ordered Mg0.75Cd0.25O in P-43m
functional: RPBE
Voigt–Reuss–Hill shear modulus: 33.26 GPa
Young's modulus (Voigt–Reuss–Hill average): 89.54 GPa
highest Γ-point phonon frequency of the simulation cell: 498.9 cm-1
enthalpy of mixing ΔH_mix from the F-43m end members CdO and MgO: -6.535 meV per atom
Voigt-Reuss-Hill Poisson ratio ν_VRH: 0.346
longitudinal sound velocity vl (polycrystalline): 6.174 km s⁻¹

SnSb2Te4 in R-3m, two-dimensional (2D) nanosheet, N = 2 layers
functional: r²SCAN+rVV10
electron affinity (EA): 4.28 eV

ordered Zr0.5Ti0.5GeSi(100) surface in C2, 8.7 Å slab
functional: rSCAN
remark: doubtful: it includes the strain energy of another functional's geometry
surface energy per unit area: 1.47 J m⁻²

TiTaAl6 in P4/mmm, Sc substituting for Ti, under +1% of biaxial strain in the (001) plane, 1 in 4
functional: GGA-PBE
mean density of states in a window of roughly ±0.4 eV centred on EF: 0.332 states/eV per atom

TaAsP(100) surface in C2/m, 4.0 Å slab
functional: GGA-PBEsol
mean nearest-neighbor separation: 2.502 Å
separation of the film's two opposite outermost atomic planes: 3.132 Å
shortest interatomic distance d_min: 2.424 Å

In2S3(11-20) surface in R-3, 12.9 Å slab
functional: PBE+D3
valence band maximum below the vacuum level: 6.37 eV

α′-CoFe(110) surface, 4.0 Å slab
functional: GGA-PBE
vacuum work function: 4.69 eV

ordered Sn0.5Ge0.5O2(010) surface in Cmmm, 13.1 Å slab
functional: GGA-PBEsol
surface energy per unit area: 1.12 J m⁻²